Calculations on Zr4C3O (Cmmm) with r2SCAN yield a bulk modulus of 227 GPa.
Calculations on Ba3PdZn2 (Pnma) with r2SCAN yield a bulk modulus of 15 GPa.
Calculations on LaPtAu (Pmma) with r²SCAN+rVV10 yield a bulk modulus of 110 GPa.
With r²SCAN+U, we obtain for MnSiO3 (P21/c) a bulk modulus of 83 GPa. When it is measured, the bulk modulus is 102 GPa (clinopyroxene P21/c).